r²SCAN-D4/SMD//B3LYP-D4 with 12 explicit outer waters predicts that the aqueous ligand substitution [TeO(OH)2(H2O)2] + HF → [TeF(OH)3(H2O)] + H2O (remark: not checked against measurements, and ωB97M-V/SMD's mean absolute error on binding constants is 1.8 log units) has a decadic logarithm of Keq at 25 °C of 1.3.

HSE06 (partly with r²SCAN force constants) + T-matrix and Boltzmann transport gives the Pb_Si defect in zinc-blende GeSi [F-43m, no. 216] (ordered structure, neutral charge state, defect concentration 1×10²⁰ cm⁻³) (remark: the same calculation in r2SCAN missed its lab check; the real, disordered material conducts heat much less well) an average phonon-defect scattering rate at 0.5 THz due to force-constant changes only of 0.0023 ns⁻¹, an average phonon-defect scattering rate at 1 THz due to force-constant changes only of 0.039 ns⁻¹, an average phonon-defect scattering rate at 1.5 THz due to force-constant changes only of 0.26 ns⁻¹, an average phonon-defect scattering rate at 2 THz due to force-constant changes only of 1.9 ns⁻¹, an average phonon-defect scattering rate at 3 THz due to force-constant changes only of 61 ns⁻¹ and an average phonon-defect scattering rate at 4 THz due to force-constant changes only of 28 ns⁻¹.

r2SCAN meta-GGA gives an O atom (bonded to 2 In and 1 Ga; 3.07 Å from the defect) at an O vacancy holding one H (charge +1; as H on metal; the missing O was bonded to 2 In, 1 Ga and 1 Zn; nearest metals Ga at 1.9 Å, Zn at 2.5 Å, In at 2.7 Å, In at 3.1 Å and In at 3.6 Å) in a-InGaZnO (In:Ga:Zn = 3:2:1) (remark: such values missed their lab check; a learned potential made the glass) a C_Q (e²qQ/h) of ¹⁷O of 5.33 MHz and a ηQ of 0.63.

DD-PBE0 on HSE06 geometries gives Zn on Ga's site next to Zn on Ga's site in InGaZnO4 [P2/m] (Ga and Zn ordered in rows, charge +1, spin 3/2, about Cs symmetry, nucleus: Ga with 5 O at 1.84 to 2.15 Å, 3.97 Å from the atom with the most spin, mean of 2 alike) (remark: the isotropic part lacks core polarization) an isotropic hf interaction constant a of ⁶⁹Ga of -22.6 MHz and an anisotropic part (A∥ − a_iso)/2 of the ⁶⁹Ga hyperfine interaction of 0.38 MHz.

r2SCAN meta-GGA predicts that the Au_i defect in monoclinic hafnium oxide [P2_1/c, no. 14] (total magnetization (μB): 1 for q = 0, 0 for q = -1) (remark: one charge is never the lowest (negative U)) has a mass-weighted displacement ΔQ between charge states 0 and -1 of 10.05 amu^½ Å and a peak atomic displacement for the 0/-1 charge-state pair of 1.03 angstrom.

PBEsol at r²SCAN's lattice gives interstitial C next to interstitial H in C [Fd-3m] (charge -1, Cs symmetry, local vibrational mode: the highest of 7 found about its light atoms, mainly a stretch of C-H) a mode frequency (harmonic) of 3649 cm^-1.

harmonic transition-state theory on rev-vdW-DF2 gives the reaction Si2H6* → SiH3SiH2* + H* on Si-terminated CoSi2(111) precovered with 3.6 CO per nm² (surface cell area 1.12 nm²) (remark: this method missed its lab check on clean surfaces' barriers) a lg(k_fwd/s⁻¹) at 200 °C of 6.3, a lg(k_fwd/s⁻¹) at 300 °C of 7.2, a lg(k_fwd/s⁻¹) at 400 °C of 7.8, a log10 of the reverse rate constant in s⁻¹ at 300 °C, per site at unit coverages of 3.5 and a log₁₀ of the reaction probability per gas-surface collision at 300 °C, without blocking by the layer of -4.9.

ωB97M-V/SMD//B3LYP-D4 gives acid hydrolysis of the Si–O bond in the SiO2 cluster model SiF3-OSi(OSiH3)3 by aqueous H3O⁺ (3 additional explicit H₂O, etchant at 1 mol L⁻¹, associative reaction path) (remark: this method missed its lab check; probably too high, as the hydronium must stay beside the bond) an electronic energy change from the isolated reactants to intermediate 3 (adduct) of -21.9 kJ mol⁻¹, an electronic energy of the fourth transition structure (breaking of the Si–O bond) measured from the reactants at infinite separation of -20.3 kJ mol⁻¹ and an electronic energy of the post-reaction complex with respect to the separated reactants of -21.0 kJ mol⁻¹.

r²SCAN+rVV10//rev-vdW-DF2 predicts that solid Ta(NtBu)(NMe2)3 (hypothetical molecular solid isotypic with the niobium analogue, ordered approximant of a disordered crystal, R-3, Z(primitive) = 2) (remark: the same calculation in rev-vdW-DF2 missed its lab check on differences between like compounds) has a sublimation energy excluding zero-point and thermal contributions of 106.6 kJ mol⁻¹ and a Δ_subH at 298 K of 101.9 kJ mol⁻¹.

r²SCAN ΔSCF gives an O atom (of a hydroxyl; neighbours Zn at 1.97 Å (which has 4 O), Zn at 2.06 Å (4 O), Zn at 2.46 Å (5 O); H at 1.024 Å; 1.02 Å from the defect) at interstitial H (charge +1; as a hydroxyl; nearest metals Zn at 2.2 Å, Zn at 2.3 Å, In at 2.4 Å, Zn at 2.8 Å and In at 2.9 Å) in amorphous In-Zn oxide (In:Zn = 1:1) (remark: a learned potential made the glass; without the cell's charged background, about 0.2 eV higher per unit of positive charge) an O 1s binding energy relative to the average for oxygen in the defect-free film of 0.65 eV.

CCSD(T)//ωB97X-D3(BJ) predicts that dissociative attachment (e + PBr → P⁻ + Br, gas phase) (remark: not checked against measurements) has a thermochemical threshold Eth(0 K) of 1.92 eV.

LAK on r²SCAN geometries gives an In atom (bonded to 5 O; to 6 O without the defect; 2.40 Å from the defect) at interstitial H (charge +1; as a hydroxyl; nearest metals In at 2.4 Å, Ga at 2.7 Å, In at 2.7 Å, In at 2.8 Å and In at 2.9 Å) in amorphous ternary oxide containing indium and gallium in a mole ratio of 3 to 1 (remark: such values missed their lab check, which had only other elements; a learned potential made the glass) a quadrupole coupling constant C_Q of ¹¹⁵In of -169 MHz.

HSE06 hybrid DFT predicts that wurtzite GaN with La on 25% of the cation sites (stress-free, one quasi-random Ga36La12N48 cell, single domain) (remark: not checked against measurements) has an elastic stiffness C11 of 226 GPa, an elastic stiffness C12 of 109 GPa, an elastic stiffness C13 of 99 GPa, an elastic stiffness C33 of 250 GPa and an elastic stiffness C44 of 58 GPa.

r2SCAN meta-GGA predicts that gold [Fm-3m, no. 225] (tensile loading in the [100] direction, uniaxial stress state) (remark: past the first instability in r2SCAN) has a transverse strain along [010] at 10% tensile strain of -3.8 %, a transverse strain along [010] at 12.5% tensile strain of -4.4 %, a transverse strain along [010] at 15% tensile strain of -5.0 %, a transverse strain along [010] at 17.5% tensile strain of -5.5 %, a transverse strain along [010] at 20% tensile strain of -5.9 % and a transverse strain along [010] at 22.5% tensile strain of -6.3 %.

RPBE//rev-vdW-DF2 gives BCl3(ads) → BCl2(ads) + Cl(ads) on the Rh(211) surface a forward barrier Ea,fwd, referenced to the adsorbed reactant of 0.07 eV and an ETS relative to the gas-phase reactant of -0.56 eV.

rev-vdW-DF2//r²SCAN+rVV10 gives (cyclopentadienyl)tris(dimethylamido)hafnium adsorbed on a full inhibitor layer of HCOOH (bound by HCOOH → CHO2* + ½ H2; 7.4 per nm²), less one molecule per cell, on clean tungsten (110) surface (1.48 nm² supercell) (remark: not checked against measurements) a molecular E_ads, negative for exothermic adsorption of -0.86 eV.

PBE0-D3(BJ)//ωB97X-D3(BJ) gives the unimolecular decomposition of SO(OH)(g) to S(OH)(g) and O(g) (remark: not checked against measurements) a bond dissociation energy at 0 K of 4.96 eV.

DFT (PBEsol) predicts that Cu self-diffusion along the coincidence interface of Cu(111) with bcc Ta(110) (heterointerface cell of 14:10 surface cells at 10.2°, Ta lattice strained to fit by 3.1% and -2.7%) (remark: the same calculation in r2SCAN missed its lab check; an idealized interface) has a sum of migration energy along [-101] and any defect formation energy of 1.26 eV, a sum of migration energy along [1-21] and any defect formation energy of 1.26 eV and a minimum activation energy over directions, referenced to bulk diffusion of -0.81 eV.

ωB97M-V//r²SCAN+rVV10 predicts that the reaction Zr(NMe2)4 → Zr(NMe2)3* + NMe2* (Zr(NMe2)4 = tetrakis(dimethylamido)zirconium) at a full inhibitor layer of bis(dimethylamino)dimethylsilane (bound by SiMe2(NMe2)2 + H* → SiC4H12N* + C2H7N; 2.3 per nm²) on hydroxylated monoclinic ZrO2(-111) with 4.5 bridging OH nm⁻² (1.33 nm² supercell) (remark: not checked against measurements; from a constrained structure, not a true saddle; the reference layer relaxed to a lower form) has a transition-state energy relative to the separated reactants of 4.52 eV, an activation barrier relative to the adsorbed state of 5.21 eV and a change in transition-state energy due to the inhibitor (inhibited − uninhibited, most favorable site on each) of 6.41 eV.

ωB97M-V//ωB97X-D3(BJ) gives the RuO(OH)2⁺ + O + 2e⁻ channel in electron ionization of gaseous RuO2(OH)2 (remark: not checked against measurements; unsure, as CCSD(T) disagrees) a thermochemical threshold Eth(0 K) of 13.11 eV.

optB88-vdW//rev-vdW-DF2 predicts that the splitting of SiHOH* into OH* and SiH* on the Mo5Si3(110) surface with silicon as the outermost layer (remark: the same calculation in rev-vdW-DF2 missed its lab check) has a forward barrier Ea,fwd, referenced to the adsorbed reactant of 0.90 eV.

DFT-LDA predicts that Mg-doped wurtzite ZnO with Mg on 33.3% of cation sites ((0001) film, -3% epitaxial strain, one Zn32Mg16O48 SQS supercell, single-domain state) (remark: the same calculation in r2SCAN+rVV10 missed its lab check) has an effective piezoelectric coefficient d33,f of a clamped film along the film normal of 3.78 pm/V.

scalar-relativistic r²SCAN gives an isolated B⁰–Sn⁰ atom pair (lowest-lying state found, central collision (b = 0), energy in the centre-of-mass frame) (remark: not checked against measurements) an internuclear separation at closest approach for E = 1 eV of 1.618 angstrom, an internuclear separation at closest approach for E = 3 eV of 1.526 angstrom, an internuclear separation at closest approach for E = 10 eV of 1.342 angstrom, an internuclear separation at closest approach for E = 30 eV of 1.104 angstrom, an internuclear separation at closest approach for E = 100 eV of 0.828 angstrom and an internuclear separation at closest approach for E = 300 eV of 0.612 angstrom.

optB88-vdW//r²SCAN+rVV10 gives a full inhibitor layer of aniline (bound by aniline → C6H6N* + H*, opening a bond of the surface) on dried a-SiO2 substrate with strained Si exposed at the surface and free OH at 1.4 groups/nm² (in-plane cell area 1.45 nm², areal density of 1.4 molecules/nm²) (remark: r2SCAN+rVV10 missed its lab check on layers' densities and losses; one more molecule would fit; one patch of a glass that a learned potential made; sensitive to the site; the slab has a lower form) an average reaction energy per molecule of -2.16 eV.

HSE06 on r²SCAN geometries predicts that an O atom (bonded to 2 Ga and 2 Zn at 1.88 to 2.23 Å) in amorphous ternary oxide containing gallium and zinc in a mole ratio of 2 to 1 (pristine, quenched model 1) (remark: such values missed their lab check; a learned potential made the glass) has a C_Q (e²qQ/h) of ¹⁷O of -3.08 MHz.

r2SCAN meta-GGA predicts that the Si_Ni substitutional defect at the (110) twin boundary in MnP-type NiSi (0.68 nm² per antisite atom) (remark: not checked against measurements; the fracture surfaces are metastable) has an embrittling potency per antisite atom in the Rice-Wang model, in the sign convention negative = embrittler and positive = cohesion enhancer, for the most stable site on either fracture surface of -1.85 eV, an areal change in work of separation, antisite atom at its most stable site on either fracture surface of -0.44 J m-2 and a surface segregation energy E_seg^surf relative to the antisite in bulk NiSi, antisite at its most stable site on either fracture surface (negative if bound) of -2.29 eV.

r2SCAN meta-GGA gives an O atom (neighbours In at 2.04 Å (which has 5 O), In at 2.22 Å (5 O), In at 2.24 Å (6 O); 2.84 Å from the defect) at an O vacancy holding one H (charge -1; as H on metal; the missing O was bonded to 4 In; nearest metals In at 2.2 Å, In at 2.4 Å, In at 2.5 Å, In at 2.6 Å and In at 2.6 Å) in a-InGaZnO (In:Ga:Zn = 10:1:1) (remark: such values missed their lab check; a learned potential made the glass; it may ionize in a larger cell; metals trap two of the electrons, and in HSE06 such forms are almost never as stable as charge +1) a C_Q (e²qQ/h) of ¹⁷O of 4.37 MHz and a ηQ of 0.58.

ωB97M-V without VV10//ωB97X-D3(BJ) predicts that gaseous CH3CHF2 (name: 1,1-difluoroethane) has a permanent electric dipole moment of 2.29 D and a mean electronic polarisability at zero frequency of 4.42 Å³.

HSE06 hybrid DFT gives complex of one oxygen vacancy and 2 hydrogen atoms near the a-Al2O3/a-InGaZnO4 interface (1.4 angstroms inside the Al2O3 (amorphous) from interface 2) (remark: one site in one model) an integrated spin density in charge state +2 of 0.00 μB.

PBE0-D3(BJ) gives the gas-phase reaction HfCpBr3 → HfCpBr2 + Br a r(Hf-Br), leaving ligand, reactant geometry of 2.489 angstrom, a total Wiberg-Mayer bond index to the leaving ligand of 1.05, a relaxed force constant of the breaking bond of 192 N/m, a net Bader charge on the leaving group in the reactant of -0.61 e and a bond snapping energy (electronic, unrelaxed fragments) of 468 kJ mol⁻¹.

B2GP-PLYP-D3(BJ)//ωB97X-D3(BJ) predicts that gaseous PH2(NH2) (name: aminophosphine) (remark: not checked against measurements) has an IP_vert of 9.77 eV and an adiabatic ionisation energy of 8.42 eV.

r²SCAN+rVV10 gives the short-circuited Pd/BaTiO3/Pd heterostructure (tetragonal P4mm film, all layers (001)-oriented) (17 cation planes thick, ending in TiO2, fcc Pd strained to fit the film, abrupt single-domain model) (remark: not checked against measurements; carriers spilled into the film in r2SCAN+rVV10, so barriers and fields reflect a pinned band edge, not the interface) a mid-film out-of-plane polarization as a fraction of the bulk value of 76 %.